DFT results

LiF(100) [Fm-3m] grown on CdCl2(0001) [R-3m] | r²SCAN+rVV10 with HSE06 band edges | valence offset (film less substrate): -0.745 eV | conduction offset (film less substrate): 6.24 eV
ScSb(100) [Fm-3m] on InN(11-20) [P63mc] | r²SCAN+rVV10 (remark: this method failed a lab check: work of separation) | work of separation: 2.42 J/m²
GaSe/GeH van der Waals heterostructure | r²SCAN+rVV10 with HSE06 band edges | electron barrier from the lower sheet into the upper: -0.190 eV
P-3m1 MgCl2(0001) on Pnnm RuSb2(110) | r²SCAN+rVV10 | work of separation: 0.208 J/m² | shortest distance across: 3.57 Å | interface dipole: -0.145 eV
Si(100) [Fd-3m] on RbLaO2(0001) [R-3m], fit 3 | r²SCAN+rVV10 | work of separation: 0.452 J/m² | shortest distance across: 3.66 Å | interface dipole: 3.61 eV
MgO2H2(0001) [P-3m1] grown on SiC2N4(111) [Pn-3m] | r²SCAN+rVV10 with HSE06 band edges | valence offset (film less substrate): -1.01 eV | conduction offset (film less substrate): -0.0345 eV
I41/amd TiO2(101) on C2221 Y3TaO7(100) | r²SCAN+rVV10 with HSE06 band edges | valence offset (film less substrate): -0.635 eV | conduction offset (film less substrate): -2.11 eV
face-centered cubic nickel, spin-unpolarized | DFT-r2SCAN | energy of formation: 0.12 eV/atom
NaI(100) [Fm-3m] on BeO(11-20) [P63mc] | r²SCAN+rVV10 | work of separation: 0.262 J/m² | shortest distance across: 2.96 Å | interface dipole: -0.0295 eV
Ti1 V1 W2 [Fm-3m] | DFT-r2SCAN | bulk modulus: 228 GPa
Fm-3m NaCl(100) on P-3m1 Sm2O2S(01-11) | r²SCAN+rVV10 with HSE06 band edges (remark: 4f levels left out) | valence offset (film less substrate): -2.38 eV | conduction offset (film less substrate): 0.373 eV
P42/mnm TaO2(110) on F-43m ZnS(110) | r²SCAN+rVV10 (remark: this method failed a lab check: work of separation) | work of separation: 0.418 J/m²